Formula, Space group, System, Functional, Result
ordered WSe1.5Te0.5, "Pmn21, No. 31", "nanosheet, N = 2 layers", rev-vdW-DF2, harmonic mean of the directional hole effective masses 0.488 m₀
Al12P10SbAs, "Amm2, No. 38", -, rev-vdW-DF2, harmonic mean of the directional hole effective masses 0.399 m₀
Na3PSe4, "P-421c, No. 114", -, GGA-PBE, harmonic mean of the directional hole effective masses 0.813 m₀; Voigt–Reuss–Hill shear modulus 7.80 GPa; Hill-averaged Young's modulus 20.74 GPa; c11 35.42 GPa; c12 12.28 GPa
Al3In3Ga2P2As6, "Pm, No. 6", -, RPBE+D3, harmonic mean of the directional hole effective masses 0.174 m₀